compound, symmetry, functional, result
tantalum nickel carbide (Ta8Ni3C), "P422, #89", r²SCAN, energy of formation -0.20 eV/atom
sodium magnesium tin telluride (Na2MgSnTe4), "P2/m, #10", HISS, volume 29.6 Å³/atom